DFT results

Task: estimate the B3LYP-D4/C-PCM result for the first transition state in the aqueous cleavage of the Si-O bond of SiH3-OSiH3 (a cluster model of hydrogen silsesquioxane) by HF2⁻ (3 further explicit waters, etchant at 1 mol/L, associative path; at this point: Si-F forms and 2 H transfers).
Answer: Si-O distance (bond to the leaving group) 1.684 Å, magnitude of the imaginary frequency 131 cm-1, Si-F distance (forming bond) 2.184 Å and angle between the forming bond and the bond to the leaving group 82 degrees

Q: What does DFT-HSE06 give for a missing boron atom in h-BN (P6_3/mmc) (at the measured lattice, charge -1, spin 1, about D3h symmetry, nucleus: B with 3 N at 1.44 to 1.45 Å, 2.81 Å from the atom with the most spin, mean of 3 alike) (remark: in a test radical the isotropic part was over 25% off the all-electron value)?
A: The principal ¹¹B hyperfine value (smallest in size) is 0.14 MHz, the principal ¹¹B hyperfine value (middle in size) is -1.18 MHz, the principal ¹¹B hyperfine value (largest in size) is -1.70 MHz and the core-polarization part of the isotropic ¹¹B hyperfine coupling is 0.16 MHz.

Q: What does transition-state theory on r2SCAN+rVV10 give for the reaction O-[C4H12NSi]* + Ru(dmpd)2 → O-Ru(dmpd)* + [C4H12NSi]dmpd (Ru(dmpd)2 = bis(2,4-dimethylpentadienyl)ruthenium) at a full inhibitor layer of bis(dimethylamino)dimethylsilane (bound by SiMe2(NMe2)2 + H* → SiC4H12N* + C2H7N; 2.1 per nm²) on amorphous SiO2 with 4.1 OH/nm² (supercell area 1.45 nm², p_gas = 10 Pa) (remark: not checked against measurements; a higher saddle may lie on the way; a spectator ligand has slipped on or left its metal; one patch of a glass that a learned potential made; the slab has a lower form; with estimated vibrations)?
A: The log10 of the net rate per site in s⁻¹, ignoring competing reactions (150 °C) is -47.4, the log10 of the net rate per site in s⁻¹, ignoring competing reactions (250 °C) is -38.7 and the log10 of the net rate per site in s⁻¹, ignoring competing reactions (350 °C) is -32.7.

Q: What does harmonic transition-state theory on r2SCAN+rVV10//rev-vdW-DF2 give for the reaction Rh(Cp)* + H* → Rh* + CpH* on Rh(111) (remark: the same calculation in rev-vdW-DF2 missed its lab check on barriers; the path may rise further; a lower path, on which other bonds change too, may exist; only an estimate, as no saddle converged; the slab's lower magnetic state isn't used)?
A: The log10 of the forward rate constant in s⁻¹ (200 °C, per site at unit coverages) is -5.4, the log10 of the forward rate constant in s⁻¹ (300 °C, per site at unit coverages) is -2.1, the log10 of the forward rate constant in s⁻¹ (400 °C, per site at unit coverages) is 0.2 and the log10 of the backward rate constant in s⁻¹ (300 °C, per site at unit coverages) is 6.2.